First-principles data

compound  system  method  remark  stable charge state across the a-InGaZn4O7 band gap [e]
missing O atom near the interface of amorphous HfO2 with amorphous InGaZn4O7  0.1 Å from interface 2 on the amorphous InGaZn4O7 side  DFT-HSE06  one site in one model; shallow levels aren't counted; a lower structure may be missing  2
missing O atom near the interface of amorphous Al2O3 with amorphous InGaZn4O7  1.9 Å from interface 1 on the amorphous Al2O3 side  DFT-HSE06  one site in one model; shallow levels aren't counted; a lower structure may be missing  2